Simulation summary

With r2SCANh, we obtain for Al24In7ScP32 in P-43m a volume of 22 Å³/atom.
With r2SCAN+rVV10, we obtain for Nb3Te4S2 in C2/m an exfoliation energy without the dispersion term of 6.1 meV/Å².
Calculations on the MoCu16Ca7S16 (20-1) surface in C2/m with r2SCAN yield a surface energy of 0.4 J/m2.
With the study of adsorption in HSE06+D4 (starting from r2SCAN's structures), we obtain for the Al2ZrMg (111) surface in P4/mmm an adsorption energy of Cl by HSE06+D4 of -2.05 eV.
With r2SCAN, we obtain for ScAlSi in Cmcm a density of 3.22 g/cm³, an energy above competing phases of 11 meV/atom, a cohesive energy of 4.71 eV/atom and a states at Fermi level of 0.30 per eV per atom.
With r2SCAN, we obtain for ScLa2Ge2 in P4/mbm (spin polarization neglected) a volume of 26 Å³/atom.
With a hydrogen-like model (on r2SCAN's band mass), we obtain for lithium at an interstitial site (Li_{i}) in zinc blende CdS in F-43m (remark: a hydrogen-like estimate) a defect's donor level, below the conduction-band bottom of 0.03 eV and a defect's deepest level, from the nearer band edge of 0.03 eV.
Calculations on interstitial H in Ga7Te10 in R32 with r2SCAN+rVV10, against HSE06's band edges yield a defect's deepest level, from the nearer band edge of 0.54 eV, a defect's donor level, below the conduction-band bottom of 0.54 eV, a defect's acceptor level, above the valence-band top of 1.05 eV and a formation energy of interstitial H⁺ at the valence-band top of 0.57 eV.
With the study of a defect (r2SCAN+rVV10, against HSE06's band edges), we obtain for phosphorus substituting for tellurium (P_{Te}) in Ga2Te3 in Cc a defect's formation energy in mid-gap, under the growth that favours it of 0.42 eV and a defect's formation energy in mid-gap on its cheapest site, under the growth that favours it of 0.42 eV.
With r2SCAN+rVV10, we obtain for Sc2PTe in R-3m a formation energy of -1.6 eV/atom.
With r2SCAN, we obtain for CdPd3 in I4/mmm a shear modulus of 46 GPa and a Young's modulus of 124 GPa.
Calculations on the BiGa24Nb7 (111) surface in P4/mmm with r2SCAN yield a surface energy of 0.8 J/m2.
Calculations on a neutral manganese vacancy defect (v_{Mn}) in Al4Mn in I4/m (Mn-rich growth conditions) with r2SCAN yield a formation energy of 1.9 eV.
With r2SCANh, we obtain for Zn16GaAl15O16N16 in Cm a magnetic moment of 0.0 μB/atom.
Calculations on CuScTi9N9 in P-1 with r2SCAN yield a formation energy of -1.7 eV/atom.
With r2SCAN, we obtain for ThDy2Si4 in Immm (remark: 4f moments left out) a magnetic moment of 0.0 μB/atom.